{"compound": "CdCu2SiSe3Te (010)", "space_group": "Cm", "system": "film thickness 4.1 Å", "method": "r²SCAN", "valence band maximum below the vacuum level [eV]": 5.6}
{"compound": "ordered InTe0.5S0.5 (110)", "space_group": "Pmn2_1", "system": "film thickness 15.6 Å", "method": "rMS-RPBEl", "valence band maximum below the vacuum level [eV]": 4.8}